Calculated properties

1. Ge2 Hf1 Sc2 [P4/mbm]: GGA-PBEsol atomic volume 19.0 Å³ per atom
2. platinum sesquisulfide [R-3m]: rMS-RPBEl average DOS within approximately ±0.4 eV of the Fermi level 0.226 states/eV per atom
3. BaAl2Te4 [P4/nbm], (101) surface, 13.1 Å film: WC valence band maximum below the vacuum level 5.13 eV
4. B5 N4 P1 [I-4]: HSE calculated band gap 4.27 eV
5. Fe1 Mn1 Sn1 Ta1 (110) [F-43m], 10.7 Å thin film: r²SCAN net magnetic moment μ 1.19 μB/atom
6. Au1 C1 Mn1 Y2 [P4/mmm], O on the C site, substituted fraction x = 1/6: r²SCAN average DOS within approximately ±0.4 eV of the Fermi level 0.442 states/eV per atom, cell spin magnetic moment 0.001 μ_B
7. Zr10AlSnSb4 [C2]: r2SCAN+SOC average DOS within approximately ±0.4 eV of the Fermi level 0.677 states/eV per atom
8. Ge1 Si2 Ti2 V1 (010) [Cmmm], 10.7 Å thin film: HSE work function φ 3.78 eV